Computed values

cubic cobalt in Fm-3m, hydrogen interstitial, supercell with 108 lattice sites by r2SCAN meta-GGA (remark: not checked against measurements; r2SCAN overstates cobalt's moment) -> site preference energy (by which it's more stable than H off-centre on a vacant Co site, with any replaced atom going to the bulk) 1.38 eV
amorphous In-Ga-O with In:Ga = 1:1, O atom (neighbours Ga at 1.89 Å (which has 5 O), Ga at 2.00 Å (5 O), In at 2.18 Å (7 O), In at 2.29 Å (6 O)), pristine, quenched model 8, 1 eV broadening, energies calibrated against the measured ZnO peak by r²SCAN with a full core hole (remark: such values missed their lab check; a learned potential made the glass) -> onset of the O K-edge absorption (where the cross-section reaches 0.25 Mb) 532.36 eV, centroid of the O K-edge absorption (over 528 to 548 eV) 539.03 eV, peak energy of the O K-edge absorption (1st of 3 peaks) 534.3 eV, peak energy of the O K-edge absorption (2nd of 3 peaks) 539.2 eV, peak energy of the O K-edge absorption (3rd of 3 peaks) 543.6 eV
Ru(10-10) slab, initially bare, with I surface coverage of 2.2 atoms per square nanometre, simulation cell with a 0.92 nm² cross-section parallel to the surface by r²SCAN+rVV10 (remark: r2SCAN+rVV10's magnetism here may be an artefact; this method missed its lab check on level shifts) -> work function 4.82 eV, change in work function from the unmodified surface -0.04 eV
phosphorus adatom on rhodium (100) by DFT (PBEsol) (remark: the same calculation in r2SCAN+rVV10 missed its lab check on barriers) -> hopping diffusion barrier in the easiest direction 1.466 eV